Simulation summary

formula	case	method	remark	C44 [GPa]	C55 [GPa]	C66 [GPa]
Pca2_1 ZrO2:Ce (6.25% of cation sites) with the dopants placed in successive adjacent cation planes perpendicular to the polar phase's c axis	σ = 0, Zr30Ce2O64 simulation cell, monodomain, direction 1 = longest axis, direction 3 = +P defined from the fluorite structure	HSE06 hybrid DFT	not checked against measurements	87	76	115
o-ZrO2 (Pca2₁, polar) with 3.12% of O sites vacant and uncompensated	Zr32O62 supercell, 0% biaxial strain in the (111) film plane, monodomain, long axis in direction 1 and fluorite-referenced polarization in direction 3	DFT (PBEsol)	not checked against measurements	81	86	122
ZrO2:Sc (Pca2₁, 6.25% cation-site substitution, 1.56% of O sites vacant for charge balance)	(001) thin film under -1% epitaxial strain, equal biaxial, one Zr30Sc2O63 SQS supercell, single-domain, Cartesian 1 along the longest lattice vector of the polar cell, 3 along +P with fluorite as the zero of polarization	r2SCAN+rVV10	not checked against measurements	82	87	124
Hf0.5Zr0.5O2:Cd (Pca2₁, 6.25% cation-site substitution, 3.12% of O sites vacant for charge balance)	unstressed, one Hf15Zr15Cd2O62 special quasi-random structure, single-domain, long axis labelled 1, positive 3 along the polarization relative to the fluorite parent phase	r2SCAN+rVV10	not checked against measurements	81	80	110
polar o-HfO2 co-doped on the cation sublattice with In (12.5%) and Nb (12.5%)	unstressed, one Hf24In4Nb4O64 special quasi-random structure, single-domain, long axis labelled 1, positive 3 along the polarization relative to the fluorite parent phase	r2SCAN meta-GGA	not checked against measurements	89	78	120
ZrO2:Ba (Pca2₁, 3.12% cation-site substitution, 1.56% of O sites vacant for charge balance)	(111) thin film under -3% epitaxial strain, equal biaxial, one Zr31BaO63 SQS supercell, single-domain, Cartesian 1 along the longest lattice vector of the polar cell, 3 along +P with fluorite as the zero of polarization	DFT (PBEsol)	not checked against measurements	81	88	117
ZrO2:In (Pca2₁, 6.25% cation-site substitution, 1.56% of O sites vacant for charge balance)	(001) thin film under 0% epitaxial strain, equal biaxial, one Zr30In2O63 SQS supercell, single-domain, Cartesian 1 along the longest lattice vector of the polar cell, 3 along +P with fluorite as the zero of polarization	r2SCAN meta-GGA	not checked against measurements	80	74	107
polar orthorhombic (Pca21) Hf0.5Zr0.5O2 with Gd on 12.5% of the cation sites, Ti on 6.25% of the cation sites and compensating vacancies on 3.12% of the O sites	stress-free, one quasi-random Hf13Zr13Gd4Ti2O62 cell, single domain, axis 1 the long one and 3 along the polarization as counted from fluorite	DFT-LDA	not checked against measurements; the polar phase is strongly distorted	74	66	84
Hf0.5Zr0.5O2 (polar orthorhombic, Pca2_1) co-doped with Gd on 6.25% and Ga on 6.25% of cation sites, with charge-compensating vacancies on 3.12% of the O sublattice	unstressed, one Hf14Zr14Gd2Ga2O62 special quasi-random structure, single-domain, long axis labelled 1, positive 3 along the polarization relative to the fluorite parent phase	DFT-LDA	not checked against measurements	73	69	106
ZrO2:Ba (Pca2₁, 6.25% cation-site substitution, 3.12% of O sites vacant for charge balance)	unstressed, one Zr30Ba2O62 special quasi-random structure, single-domain, long axis labelled 1, positive 3 along the polarization relative to the fluorite parent phase	r2SCAN+rVV10	not checked against measurements	82	75	99
Pca2_1 HfO2:Sn with 3.12% Sn on the cation sublattice and 3.12% uncompensated O vacancies on the O sublattice	unstressed, one Hf31SnO62 special quasi-random structure, single-domain, long axis labelled 1, positive 3 along the polarization relative to the fluorite parent phase	DFT (PBEsol)	not checked against measurements	85	86	116
ZrO2:Ga (Pca2₁, 6.25% cation-site substitution, 1.56% of O sites vacant for charge balance)	unstressed, one Zr30Ga2O63 special quasi-random structure, single-domain, long axis labelled 1, positive 3 along the polarization relative to the fluorite parent phase	HSE06 hybrid DFT	not checked against measurements	73	52	91
ZrO2 (polar orthorhombic, Pca2_1) co-doped with Gd on 3.12% and Sc on 3.12% of cation sites, with charge-compensating vacancies on 1.56% of the O sublattice	unstressed, one Zr30GdScO63 special quasi-random structure, single-domain, long axis labelled 1, positive 3 along the polarization relative to the fluorite parent phase	r2SCAN meta-GGA	not checked against measurements	79	74	109
ZrO2:Sr (Pca2₁, 6.25% cation-site substitution, 3.12% of O sites vacant for charge balance)	(001) thin film under +2% epitaxial strain, equal biaxial, one Zr30Sr2O62 SQS supercell, single-domain, Cartesian 1 along the longest lattice vector of the polar cell, 3 along +P with fluorite as the zero of polarization	r2SCAN meta-GGA	not checked against measurements	71	43	68
polar o-ZrO2 co-doped on the cation sublattice with Ca (3.12%) and Nb (6.25%)	unstressed, one Zr29Nb2CaO64 special quasi-random structure, single-domain, long axis labelled 1, positive 3 along the polarization relative to the fluorite parent phase	HSE06 hybrid DFT	not checked against measurements	86	78	117
vacancy-compensated, anion-doped Pca2₁ Hf0.5Zr0.5O2 with N on 9.38% of anion sites and 4.69% of O sites empty	unstressed, one Hf16Zr16O55N6 special quasi-random structure, single-domain, long axis labelled 1, positive 3 along the polarization relative to the fluorite parent phase	DFT (PBEsol)	not checked against measurements; a more distorted form of the stress-free polar phase is lower	67	67	96
HfO2:Cr (Pca2₁, 6.25% cation-site substitution, 1.56% of O sites vacant for charge balance)	unstressed, one Hf30Cr2O63 special quasi-random structure, single-domain, long axis labelled 1, positive 3 along the polarization relative to the fluorite parent phase	r2SCAN meta-GGA	not checked against measurements	92	78	126
ZrO2:Tm (Pca2₁, 12.5% cation-site substitution, 3.12% of O sites vacant for charge balance)	unstressed, one Zr28Tm4O62 special quasi-random structure, single-domain, long axis labelled 1, positive 3 along the polarization relative to the fluorite parent phase	r2SCAN+rVV10	not checked against measurements	60	66	88
Pca2₁ ZrO2 with 12.5% Ce on the cation sites	(111) thin film under 0% epitaxial strain, equal biaxial, one Zr28Ce4O64 SQS supercell, single-domain, Cartesian 1 along the longest lattice vector of the polar cell, 3 along +P with fluorite as the zero of polarization	r2SCAN meta-GGA	not checked against measurements	79	72	105
polar orthorhombic (Pca21) HfO2 with Y on 6.25% of the cation sites and compensating vacancies on 1.56% of the O sites	(111) film at +3% biaxial strain, one quasi-random Hf30Y2O63 cell, single domain, axis 1 the long one and 3 along the polarization as counted from fluorite	r2SCAN meta-GGA	not checked against measurements	75	-10	77
HfO2:Sr (Pca2₁, 3.12% cation-site substitution, 1.56% of O sites vacant for charge balance)	(001) thin film under +1% epitaxial strain, equal biaxial, one Hf31SrO63 SQS supercell, single-domain, Cartesian 1 along the longest lattice vector of the polar cell, 3 along +P with fluorite as the zero of polarization	DFT-LDA	not checked against measurements	90	87	121
Hf0.5Zr0.5O2 (polar orthorhombic, Pca2_1) co-doped with Al on 3.12% and Sc on 3.12% of cation sites, with charge-compensating vacancies on 1.56% of the O sublattice	unstressed, one Hf15Zr15AlScO63 special quasi-random structure, single-domain, long axis labelled 1, positive 3 along the polarization relative to the fluorite parent phase	r2SCAN meta-GGA	not checked against measurements	82	71	112
Hf0.5Zr0.5O2:Sc (Pca2₁, 6.25% cation-site substitution, 1.56% of O sites vacant for charge balance)	(001) thin film under +1% epitaxial strain, equal biaxial, one Hf15Zr15Sc2O63 SQS supercell, single-domain, Cartesian 1 along the longest lattice vector of the polar cell, 3 along +P with fluorite as the zero of polarization	DFT (PBEsol)	not checked against measurements	78	74	106
Hf0.5Zr0.5O2:Mg (Pca2₁, 9.38% cation-site substitution, 4.69% of O sites vacant for charge balance)	unstressed, one Zr15Hf14Mg3O61 special quasi-random structure, single-domain, long axis labelled 1, positive 3 along the polarization relative to the fluorite parent phase	r2SCAN meta-GGA	not checked against measurements	65	59	86